First-principles data

At the DFT (r2SCAN) level, NaFe5O8 (R3m, #160) shows a density of 4.71 g/cm³, an energy above competing phases of 52 meV/atom and a cohesive energy of 5.03 eV/atom.
According to r²SCAN+rVV10, Nb2OTe2 (I4/mmm, #139) has a density of 6.47 g/cm³, a cohesive energy of 5.43 eV/atom and a states at Fermi level of 0.476 per eV per atom.
According to DFT (r2SCAN), KIrP2 (I-42d, #122) has a density of 4.72 g/cm³, an energy above competing phases of 362 meV/atom, a cohesive energy of 4.03 eV/atom and a states at Fermi level of 0.67 per eV per atom.
At the DFT (r2SCAN) level, beta-copper silver sulfide shows a density of 6.14 g/cm³, an energy above competing phases of 27 meV/atom and a cohesive energy of 3.40 eV/atom. In the lab, AgCuS (stromeyerite, Cmcm) shows a density of 6.33 g/cm³ (calculated from X-ray cell).